At the PBEsol+D3(BJ) level, SrPbSn2O6 in R3 (-0.8% uniaxial strain along [0001]) shows an E_strain of 0.298 meV atom⁻¹ and a stress along the uniaxial loading direction (positive for tension) of -0.663 GPa.